[r2SCAN meta-GGA] NaUN2 (space group P6_3/mmc, hexagonal): formation energy per atom = -1.26 eV/atom
[r2SCAN meta-GGA] Li12Ca4La (space group P-6m2, hexagonal): formation energy per atom = 0.04 eV/atom
[r2SCAN meta-GGA] Al4Si2C5 (space group R-3m, rhombohedral), nonmagnetic calculation: formation energy per atom = -0.18 eV/atom
[r2SCAN meta-GGA] LuMn5Bi6 (space group P-3m1): formation energy per atom = -0.17 eV/atom
[r²SCAN+rVV10] Be3SbF9 (space group R3, rhombohedral): formation energy per atom = -3.09 eV/atom
[r2SCAN meta-GGA] Gd3Co8B6 (space group Fmmm, orthorhombic): formation energy per atom = -0.40 eV/atom
[r2SCAN meta-GGA] Hf2Co (space group Fd-3m), no spin: formation energy per atom = -0.19 eV/atom
[r2SCAN meta-GGA] Lu3Ge4 (space group Cmcm, orthorhombic): formation energy per atom = -0.76 eV/atom
[r2SCAN meta-GGA] Al17Mo4S32 (space group Cmm2): formation energy per atom = -1.17 eV/atom
[r²SCAN+rVV10] RbOH·2H2O (space group Pmc2_1, orthorhombic): formation energy per atom = -1.24 eV/atom; vs observed: RbOH(H2O)2 (phase not stated): formation enthalpy = -250.8 kcal/mol (298 K)
[r2SCAN meta-GGA] SnNb2O6 (space group C2/c): formation energy per atom = -2.59 eV/atom
[DFT (PBE)] Cs3AuSn4 (space group Pmmn): formation energy per atom = -0.37 eV/atom
[DFT (PBEsol)] NaOsO3 (space group P2_1/m, monoclinic): formation energy per atom = -1.35 eV/atom
[r2SCAN meta-GGA] Na2Mn3Cl8 (space group R-3m, rhombohedral): formation energy per atom = -1.77 eV/atom
[r2SCAN meta-GGA] MgFe2Ga2N5 (space group C2, monoclinic): formation energy per atom = -0.36 eV/atom
[r2SCAN meta-GGA] trilithium bismuthide (space group R3m, rhombohedral): formation energy per atom = -0.62 eV/atom; vs observed: Li3Bi (Fm-3m): formation enthalpy = -55.5 kcal/mol (298 K)
[r²SCAN+U] AcCoO3 (space group Imma): formation energy per atom = -2.55 eV/atom
[r²SCAN+rVV10] MoBrF2 (space group Immm): formation energy per atom = -1.99 eV/atom
[HSEsol] Cs2CuSb (space group Cmcm, orthorhombic): formation energy per atom = -0.38 eV/atom
[r2SCAN meta-GGA] CsMoP2Se7 (space group C2): formation energy per atom = -0.46 eV/atom
[r2SCAN meta-GGA] MgPdCuAu (space group P4/nmm): formation energy per atom = -0.41 eV/atom
[r2SCAN meta-GGA] bismuth orthoarsenate (space group I4_1/amd, tetragonal): formation energy per atom = -1.41 eV/atom; vs observed: BiAsO4 (phase not stated): formation enthalpy = -795.21 kJ/mol (298.15 K)
[r2SCAN meta-GGA] BaHgIn (space group Pnma): formation energy per atom = -0.59 eV/atom
[r²SCAN+rVV10] Li5BiI2 (space group P6_3/mmc, hexagonal): formation energy per atom = -0.96 eV/atom
[r²SCAN+rVV10] LuAsOBr (space group P-3m1): formation energy per atom = -2.38 eV/atom
[r2SCAN meta-GGA] Na3NiO4 (space group Pmn2_1, orthorhombic): formation energy per atom = -1.18 eV/atom
[r2SCAN meta-GGA] KVO2 (space group P4_12_12, tetragonal): formation energy per atom = -2.22 eV/atom
[r²SCAN+D3] copper tantalum telluride (space group P-43m, cubic): formation energy per atom = -0.28 eV/atom
[r2SCAN meta-GGA] LiBaAsP6 (space group P-1): formation energy per atom = -0.51 eV/atom
[r²SCAN+U] ferrous chromate (space group I-4, tetragonal): formation energy per atom = -1.61 eV/atom
[r2SCAN meta-GGA] URhGa2 (space group Cmcm, orthorhombic): formation energy per atom = -0.61 eV/atom
[HSE06 hybrid DFT] RbAg2Cl3 (space group Immm, orthorhombic): formation energy per atom = -1.10 eV/atom